First-principles data

| formula | space group | system | method | remark | result |
|---|---|---|---|---|---|
| Co3RuGeSi3 | R3 | - | DFT (PBEsol) | - | density of states within about 0.2 eV of the Fermi energy 0.618 states/eV per atom; spin polarization around the Fermi energy -39.39 %; largest local magnetic moment (spin contribution) 0.280 Bohr magnetons |
| ZnGeO2 | P4/nmm | - | DFT (LDA) | without LO-TO splitting | top zone-centre optical mode 618 cm-1 |
| Al6La | Pm-3m | - | DFT (r2SCAN) | - | calculated density 2.283 g/cm³; ⟨dNN⟩ 2.675 Å; unit-cell parameter a 6.026 Å; mean distance d_avg of the 5 nearest atoms from the Al site 2.537 Å |
| PbAu2 | Fd-3m | +1.2% (110) biaxial strain | EAM (force field) | - | E_strain 2.115 meV atom⁻¹; avg. in-plane stress (+ = tension) 1.326 GPa |
| Ti7CN6 | R-3m | -1.2% [0001] uniaxial strain | DFT (PBE) | - | cell volume per atom 9.6 Å3/atom |
| SrPbZr2O6 | I-42m | +3% biaxial strain in the (001) plane, other dimensions held | DFT (PBE) | - | directionally averaged hole effective mass (harmonic mean) 1.778 m₀ |
| Au3Ge | Fm-3m | - | DFT (PBEsol) | - | density of states within about 0.2 eV of the Fermi energy 0.185 states/eV per atom; mean carrier speed at the Fermi energy 11.72 10⁵ m/s |
| W4V3N7 | P3m1 | -1.6% [0001] uniaxial strain | DFT (PBEsol) | - | calculated band gap Eg 0.00 eV |
| Al2TiBi3O9 | P4/mmm | under an applied pressure of 8 GPa | DFT (LDA) | - | density of states within about 0.4 eV of the Fermi energy 0.182 states/eV per atom |
| B4N3P | P-6m2 | - | PBE+D3(BJ) | - | K0 106 GPa |
| InNb4C3 | P63/mmc | -0.8% [0001] uniaxial strain | DFT (PBEsol) | - | density of states within about 0.4 eV of the Fermi energy 0.274 states/eV per atom; E_strain 0.862 meV atom⁻¹; uniaxial stress (tension positive) -2.600 GPa |
| rutile PbO2 | - | uniaxial [110] strain of +1.6%, laterally clamped | DFT (PBE) | doubtful | wavenumber of the lowest-lying optical phonon at the Brillouin zone centre (negative if imaginary) 46.73 cm-1 |